Computed values

WC predicts that AuMgRbS2 (Cmme, #67) has a formation energy of -1.0 eV/atom.
DFT (PBEsol) predicts that OsP4 (C2221) (remark: doubtful) has a mean electronic relative permittivity of 18.07 and a long-wavelength refractive index (mean over directions) of 4.251.